Simulation summary

ZnHfS2O in Cc; MACE-MPA-0 (machine-learned potential) (remark: doubtful: the cell and its end members may not have kept one structure); mixing enthalpy with respect to R3c ZnHfO3 and R3c ZnHfS3: 2.874 meV atom⁻¹